Simulation summary

## Cr$_{3}$Pd$_{7}$(100) surface [C2/m], 13.5 Å thick
PBEsol results
remark: not the ground state
specific surface energy: 2.03 J/m2

## Cr$_{2}$GaO$_{8}$Rb [C2/m, #12], K atom occupying a Rb lattice site, substitution level 1/4
r2SCAN results
lattice parameter a: 8.577 Å
cell parameter along the b axis: 5.442 Å
lattice parameter c: 7.952 Å
average distance from the dopant site to its 10 nearest neighbors: 3.040 Å
change in cell volume per atom: -1.150 %

## K$_{2}$AgNiBr$_{6}$(10$\bar{1}$0) surface [R$\bar{3}$], 6.3 Å thick
mBEEF results
remark: doubtful: it includes the strain energy of another functional's geometry
specific surface energy: 0.10 J/m2

## ZnIn2S4, sheet
HSE06 results
calculated E$_{LUMO}$ − E$_{HOMO}$: 0.317 eV

## La2Pd6Al, (10-10) film, about 10 Å thick (on the ordered crystal's own axes)
r2SCAN results
density of electronic states g(E) within roughly 0.2 eV on either side of the Fermi level: 0.424 states/eV per atom

## InGaTe$_{3}$(100) surface [C2], 12.8 Å thick
PBEsol results
specific surface energy: 0.30 J/m2

## Ta$_{2}$Nb$_{4}$As$_{3}$P$_{3}$ [Cm], Si$_{\mathrm{P}}$ (next to 5 Nb and 1 Ta), 1/9 substitution
r2SCAN+rVV10+SOC results
density of electronic states g(E) within roughly 0.4 eV on either side of the Fermi level: 0.271 states/eV per atom

## LaPt$_{5}$Sb [P$\bar{1}$], V$_{\mathrm{La}}^{0}$ (20-fold site), 42-atom cell, μ$_{i}$ = μ$_{i}$(pure element)
r2SCAN results
formation energy E$_{f}$: 6.20 eV

## GaTaO$_{4}$(100) surface [C2/m], 6.0 Å thick
PBEsol results
VBM depth below vacuum: 4.62 eV

## In7NP3As3 [Imm2], neutral As-on-P antisite (site 1 of 3), 28-atom cell, from the pure elements
r2SCAN results
formation energy E$_{f}$: 0.01 eV

## SnPtO$_{4}$ [C2/m], 2D sheet, 1-layer slab
r2SCAN+rVV10 results
remark: doubtful: it includes the strain energy of another functional's geometry
ΔE$_{f}$: -1.11 eV/atom

## Ta$_{3}$Mo(110) surface [Fm$\bar{3}$m], 4.6 Å thick
PET-OMAD-S (machine-learned potential) results
specific surface energy: 2.64 J/m2

## PtAuSn$_{4}$(101) surface [P4/mmm], 15.2 Å thick
N12 results
WF: 3.79 eV

## anti-ThCr2Si2-type Gd$_{2}$BiO$_{2}$(100) surface, 7.7 Å thick
r2SCAN results
specific surface energy: 1.01 J/m2

## Ta$_{7}$Mo [R$\bar{3}$m], V$_{\mathrm{Ta}}^{0}$ (next to 3 Mo and 11 Ta), Mo-rich limit, 32-atom supercell
HSE06 results
remark: doubtful: it includes the strain energy of another functional's geometry
formation energy E$_{f}$: 4.33 eV

## artroeite (H$_{2}$PbAlO$_{2}$F$_{3}$), F$_{\mathrm{i}}^{0}$, 36-atom cell, μ$_{i}$ = μ$_{i}$(pure element)
LDA results
remark: doubtful: it includes the strain energy of another functional's geometry
formation energy E$_{f}$: -0.43 eV